[HSE12s] CePd₂Al₂In₆ [C2/m, #12]: calculated bandgap = 0.00 eV
[DFT-PBEsol] ScFeCo2C [P4/mmm], neutral Co vacancy, 30-atom cell, from the pure elements: formation energy E_f = 1.12 eV
[DFT-r2SCAN] CoCu₂ [P-6m2, #187], (11-20) surface plane, 3.7 Å thick film: E_surf = 2.04 J/m²
[r2SCAN+rVV10] CsCo3O6 [C2/m]: electronic DOS in a window of about ±0.2 eV centered on the Fermi energy = 0.493 states/eV per atom, electron spin polarization in an energy window around EF = -99.68 %, largest local spin magnetic moment μ_spin = 0.548 μB
[RPA@r2SCAN] Ta₂Ti [P6₃/mmc, #194]: formation enthalpy = 0.17 eV/atom
[r2SCAN+rVV10] Tl₂MnSnTe₄ [I-42m, #121], Zn atom occupying a Tl lattice site, 1 of 8 replaced (remark: not the ground state): total magnetization of the cell = 19 μB, largest local spin magnetic moment μ_spin = 4.508 μB
[DFT-HSE06] Na2ScSbTe4 [P2/m], Ti substituting for Sb, 1 in 4: total magnetization of the cell = 1 μB, largest local spin magnetic moment μ_spin = 0.991 μB
[DFT-r2SCAN] MnCu2Ga [Fm-3m], (110) surface, 4.1 Å film: work function = 4.45 eV